Computed values

Compound  Symmetry  Functional  Remark  Formation energy [eV per atom]
MoWO5  No. 38  DFT-PBEsol  -  -2.06
PdBi2  Cmce  PET-MAD-S 1.6 (machine-learned potential)  -  -0.13
PbHg4S3Se2  No. 12  PET-OMat-S (machine-learned potential)  -  -0.10
Co5AlIn2  No. 139  DFT-PBEsol  -  0.06
La4Te3SeS3  No. 5  DFT-r2SCAN  -  -2.10
CaLaAsS  No. 160  RPA@r2SCAN  -  -1.97
In2Ga5P7  No. 160  DFT-r2SCAN  -  -0.45
Ga4AlSb4As  No. 119  AM05  -  -0.14
Pt5Pb3  No. 65  DFT-HSE06  -  -0.10
Ga3B2As5  I-4m2  DFT-PBEsol  -  -0.04
Zn2PbO4  No. 227  DFT-HSE06  -  -1.14
KRb3SeSO6  No. 156  r2SCAN+D3(BJ)  -  -1.78
BaSrTiSeS3  No. 4  WC  doubtful: it includes the strain energy of another functional's geometry  -1.79
LaLuTa2O8  No. 5  DFT (LDA)  doubtful: it includes the strain energy of another functional's geometry  -3.59
RuIrGe2  No. 123  MACE-MPA-0 (machine-learned potential)  -  -0.11
Ca2TaN3  No. 15  DFT (LDA)  doubtful: it includes the strain energy of another functional's geometry  -1.63